Simulation summary

PBE gives LuTl3 (space group Pm-3m, #221) a mass per unit volume of 12.14 g/cm3, an energy relative to competing phases of 11 meV/atom, an energy of cohesion of 2.66 eV atom⁻¹ and a total DOS at the Fermi energy of 0.58 per eV per atom.

r²SCAN gives Ni3Fe2Te2O12 (space group R3) a calculated Eg^dir of 0.95 eV.

HSEsol predicts that LiSe2Tl (space group P-3m1, #164) has a calculated band gap of 0.81 eV.

r²SCAN gives LiRhZn2 (space group Fm-3m, #225) a ΔEf of -0.42 eV atom⁻¹.

r²SCAN predicts that Tl4V2O7 (space group P-3m1) has a magnetization M of 0.00 μ_B/atom.

HSE06 gives AuKSe2 (space group Immm, #71) a calculated band gap of 0.72 eV.

r²SCAN gives Au4In5Y3 (space group P-43m, #215) a volume per atom of 25.1 Å³/atom.

r2SCAN+rVV10 gives Cl6Cs2CuIn (space group Cmcm, #63) a magnetization M of 0.00 μ_B/atom.

r2SCAN+rVV10 gives CCe2N4 (space group P-3m1, #164) a mass per unit volume of 5.52 g/cm3, an energy relative to competing phases of -73 meV/atom and an energy of cohesion of 6.36 eV atom⁻¹.

r2SCAN+rVV10 predicts that SrZrGeO5 (space group C2/c) has a ΔEf of -3.04 eV atom⁻¹.

r2SCAN+rVV10 gives Ag3LiS2 (space group Ibam, #72) a volume per atom of 20.8 Å³/atom.

PBE gives CoFeSc2O6 (space group R3) a magnetization M of 0.00 μ_B/atom.

r²SCAN predicts that IrOs2Sc2W3 (space group P4/mmm, #123) has a mass per unit volume of 15.78 g/cm3, an energy of cohesion of 7.29 eV atom⁻¹ and a total DOS at the Fermi energy of 0.35 per eV per atom.

PBE gives Mn3Nb6O11 (space group P-3m1) a ΔEf of -2.02 eV atom⁻¹.

r2SCAN+U+rVV10 gives Cl7TlW2 (space group P42/mmc, #131) a volume per atom of 24.2 Å³/atom.

r2SCAN+rVV10 gives Pb3O4 (space group C2/m) a ΔEf of -1.17 eV atom⁻¹. In the lab, Pb3O4 (P42/mbc) shows a formation enthalpy of -718 kJ/mol (298 K).